Computed values

Compound, Space group, System, Functional, Valence band maximum below the vacuum level [eV]
spinel ZnSc₂S₄, -, "(100) slab, terminated by a half layer of Zn, with Sc₂S₄ beneath, from the bulk band edges", HSE06, 6.51
CoGeS, P2₁/c, "(001) slab, Ge-terminated, with S beneath, from the bulk band edges", r²SCAN, 4.87